{"formula": "Pb2TiO4", "sg": "P42/mbc", "xc": "r2SCAN with independent particles and HSE06's gap, at long wavelengths", "long-wavelength birefringence in the independent-particle approximation": 0.030, "zero-frequency IPA refractive index n(0)": 2.36}
{"formula": "Cu2ZnSiSeS3", "sg": "Cm", "xc": "Boltzmann equation in r2SCAN", "relative coherence contribution to the lattice thermal conductivity at room temperature (BTE, r2SCAN) [%]": 1.75, "lattice thermal conductivity anisotropy ratio κ_max/κ_min at room temperature (BTE, r2SCAN)": 1.15, "lowest principal lattice thermal conductivity at room temperature from the phonon Boltzmann equation with r2SCAN force constants [W/(m K)]": 6.38, "mean relative phonon linewidth at room temperature (BTE, r2SCAN) [%]": 2.47, "mean phonon thermal conductivity at room temperature calculated with the r2SCAN functional [W/(m K)]": 6.72}
{"formula": "Co4Be3Al", "sg": "Im-3m", "case": "(211)-oriented surface, non-spin-polarized", "xc": "r2SCAN", "E_surf [J m-2]": 3.04}
{"formula": "BaSrMgMoO6", "sg": "F-43m", "xc": "Meep, on r2SCAN with the gap of HSE06", "extinction ratio of the wire grid at 248 nm [dB]": 32.8, "WGP transmission T (λ = 248 nm) [%]": 45}
{"formula": "Lu2O2Te", "sg": "P-3m1", "xc": "r2SCAN", "bulk modulus [GPa]": 112}
{"formula": "SbN (antimony mononitride)", "sg": "P6_3mc", "case": "(11-20)-oriented surface", "xc": "r2SCAN", "E_surf [J m-2]": 0.01}
{"formula": "rhombohedral BaTiO3", "sg": "R3m", "xc": "QSGW with the vertex", "fundamental gap from vertex-corrected quasiparticle self-consistent GW [eV]": 4.74, "Eg^dir (QSGW + vertex) [eV]": 5.15, "experiment": "BaTiO3 (P4mm): band gap 3.1 eV (undoped, approximate); BaTiO3 (tetragonal, P4mm): smallest direct gap 3.05 eV (single crystal, 298 K, from k^2 extrapolation, optical absorption edge)"}
{"formula": "CaRh2O4", "sg": "P4_122", "xc": "r2SCAN", "mass density [g/cm3]": 6.04, "energy above the lowest-energy combination of other phases [meV per atom]": 71, "E_coh [eV atom⁻¹]": 5.05}
{"formula": "TiAg7Cd3Al3B4", "sg": "P3m1", "xc": "r2SCAN", "volume [Å^3/atom]": 14.8}
{"formula": "rhombohedral LaCuO3", "xc": "r2SCAN", "modulus of elasticity in shear [GPa]": 69, "Young's modulus of elasticity [GPa]": 184}
{"formula": "perovskite strontium hafnium sulfide", "sg": "Pnma", "xc": "HSE06", "computed Eg (direct) [eV]": 2.31}
{"formula": "RbB4N4", "sg": "P-6m2", "xc": "r2SCAN", "volume [Å^3/atom]": 19.9}